Computed values

According to DFT (r2SCAN), RhSbY (F-43m) (spin-restricted) has a mean atomic volume of 23 Å³ per atom. According to DFT (r2SCAN), an AuCa2Zn5(132) slab (Cmcm) has an E_vac − E_F of 3.6 eV. At the r2SCAN+rVV10 level, an olivine-type Er2S4Zn(001) slab shows a surface energy of 0.9 J/m². According to DFT (r2SCAN), zircon-type O4SiZr has an electron polaron migration barrier of 0.19 eV. At the DFT (r2SCAN) level, Al8Fe4Sc (I4/mmm) shows a mean atomic volume of 14 Å³ per atom. At the DFT (r2SCAN) level, the neutral V_{La} defect in CaCr2LaO6 (Pmn21) (under lanthanum-rich conditions) shows a formation energy E_f of 10.3 eV. According to derived from HSE06, and from the study of doping limits (r2SCAN+rVV10, against HSE06's band edges), stannite Cu2ZnGeS4 (I-42m) has an energy span from the hole-doping limit to the electron-doping limit of 0.66 eV. At the DFT (r2SCAN) level, Al6NiRu5 (Immm) shows a crystal density of 7.70 g/cc, an energy above the convex hull of competing phases of 8 meV per atom, a cohesive energy of the solid of 5.55 eV per atom and a density of states at the Fermi level of 0.65 per eV per atom. Experiment gives O4TiZn2 (cubic inverse spinel, Fd-3m) an optical gap of 3.56 eV (direct Tauc plot, phase assigned within multiphase powder, diffuse reflectance Tauc plot). At the hybrid DFT (HSE06) level, O4TiZn2 (C2/m) shows a calculated energy gap of 4.0 eV. At the DD-r2SCANH with spin-orbit coupling level, TlAgTe (Pnma) shows a calculated energy gap of 0.9 eV. According to r2SCAN+rVV10, HfPS (Immm) has an enthalpy of formation of -1.5 eV per atom. At the DFT (r2SCAN) level, As2Ba2Ge (P21/c) shows a mean atomic volume of 32 Å³ per atom. According to DFT (r2SCAN), In2Rh2Th (Cmc21) has a magnetization M of 0.0 μ_B/atom. According to the study of doping limits (r2SCAN, against HSE06's band edges), La3Lu2Ga3O12 (Ia-3d) has an n-type Fermi-level limit below E_C of 0.02 eV and a p-type Fermi level limit above E_v of 0.77 eV. According to DFT (r2SCAN), a CInSm3(110) slab (Pm-3m) has an E_vac − E_F of 2.2 eV. According to r2SCAN+rVV10, the (21-31) surface of Zr3Ti2Ga3 (P63/mcm) has an E_vac − E_F of 4.1 eV. According to DFT (r2SCAN), AgCuSnTe4Zn (I-4) (spin-restricted) has a calculated minimum direct band gap of 0.42 eV. According to DFT (r2SCAN), Al7AsO48Ta16 (Fmmm) has a bulk elastic modulus of 250 GPa. According to r2SCAN+DMFT at 600 K with a fixed double counting, Al4CoFe3 (P4/mmm) (double counting: fixed, kelvin: 600) has a magnetic-ion share of the DMFT DOS at the gap edge where that share is smaller (0 if gapless or if a wide band sets the gap) of 0.00 %. According to the study of adsorption in HSE06 (starting from r2SCAN's structures), a GaNbTi(11-20) slab (P63/mmc) has a HSE06 adsorption energy of O of -2.912 eV. Measurements on GeLi2PbS4 (I-42m) find a density of 4.244 g/cm³ (tetragonal, 173 K, calculated from X-ray cell). According to DFT (r2SCAN), GeLi2PbS4 (I-42m) has a crystal density of 4.18 g/cc, an energy above the convex hull of competing phases of -15 meV per atom and a cohesive energy of the solid of 3.65 eV per atom. At the RPBE level, a Ho2InNi(111) slab (Cmcm) (slab: large) shows an energy of hydrogen adsorption with the revised Perdew–Burke–Ernzerhof (RPBE) functional of -0.66 eV. At the DFT (r2SCAN) level, the (130) surface of LaCu3Al2 (Cmmm) shows a surface energy of 1.4 J/m². At the DFT (r2SCAN) level, CuRhTe4 (P2/m) shows a magnetization M of 0.0 μ_B/atom.